At the r²SCAN level, S72As19Ge9 glass (remark: a learned potential made the glass) shows a total dielectric constant (electronic + ionic) of 6.624.
At the r²SCAN level, SnO2-WO3-Ga2O3 glass (20.4 mol% WO3 and 7.5 mol% Ga2O3, balance SnO2) (remark: a learned potential made the glass) shows a total dielectric constant (electronic + ionic) of 14.399.
At the r²SCAN level, HfO2-Ta2O5-Al2O3 glass (17.6 mol% Ta2O5 and 8.2 mol% Al2O3, balance HfO2) (remark: a learned potential made the glass) shows a total dielectric constant (electronic + ionic) of 16.594.
At the r²SCAN level, Se33Ge28Ga25Te14 glass (remark: a learned potential made the glass) shows a total dielectric constant (electronic + ionic) of 19.179.
At the r²SCAN level, amorphous Si67Al26P7 oxide (remark: a learned potential made the glass) shows a total dielectric constant (electronic + ionic) of 4.176.
According to r²SCAN, amorphous Si32Te63Se5 (remark: a learned potential made the glass) has a total dielectric constant (electronic + ionic) of 12.045.
At the r²SCAN level, amorphous Ga37In33Sn30 oxide (remark: a learned potential made the glass) shows a total dielectric constant (electronic + ionic) of 13.127.
According to r²SCAN, S74As26 glass (remark: a learned potential made the glass) has a total dielectric constant (electronic + ionic) of 7.164.
At the r²SCAN level, Y2O3-doped HfO2 glass (22.7 mol% Y2O3) (remark: a learned potential made the glass) shows a total dielectric constant (electronic + ionic) of 19.951.
At the r²SCAN level, amorphous Zn60Sn40 oxide (remark: a learned potential made the glass) shows a total dielectric constant (electronic + ionic) of 14.950.
At the r²SCAN level, Al2O3-SiO2-TiO2 glass (37.9 mol% Al2O3 and 17.9 mol% TiO2, balance SiO2) (remark: a learned potential made the glass) shows a total dielectric constant (electronic + ionic) of 7.501.
At the r²SCAN level, amorphous Al48Si24B19Zr9 oxide (remark: a learned potential made the glass) shows a total dielectric constant (electronic + ionic) of 7.014.